{"formula": "tetragonal Sb1 Te3 Th4", "sg": "P4/mmm", "xc": "r²SCAN", "E_f [eV/atom]": -1.18}
{"formula": "NaInO2", "sg": "R-3m", "xc": "r²SCAN+rVV10", "E_f [eV/atom]": -1.93}
{"formula": "chromium aluminum carbide MAX phase", "sg": "P6_3/mmc", "case": "spin-unpolarized", "xc": "r²SCAN", "E_f [eV/atom]": -0.07}
{"formula": "triclinic Ba24 O36 V1 Zr5", "sg": "P-1", "xc": "r²SCAN", "E_f [eV/atom]": -3.06}
{"formula": "tetragonal Hf3 Hg1 Pd12", "sg": "P4/mmm", "xc": "r²SCAN", "E_f [eV/atom]": -0.74}
{"formula": "MnB2O4", "sg": "Pbcn", "xc": "r²SCAN+U", "E_f [eV/atom]": -2.48}
{"formula": "orthorhombic Ba1 Lu2 O4", "sg": "Pnma", "xc": "HSE", "E_f [eV/atom]": -3.38}
{"formula": "rhombohedral Al4 Cd1 S1 Sb4", "sg": "R3m", "xc": "HSE", "E_f [eV/atom]": -0.40}
{"formula": "tetragonal Ba1 Be2 N2", "sg": "I4/mcm", "xc": "r²SCAN", "E_f [eV/atom]": -1.15}
{"formula": "orthorhombic As1 Hg1 Li1 O4", "sg": "Pnma", "xc": "r²SCAN", "E_f [eV/atom]": -1.34}
{"formula": "orthorhombic Ag1 In1 Te3 Zn1", "sg": "C222", "xc": "r²SCAN+rVV10", "E_f [eV/atom]": -0.38}
{"formula": "Y6As5Se", "sg": "C2/m", "xc": "r²SCAN", "E_f [eV/atom]": -1.90}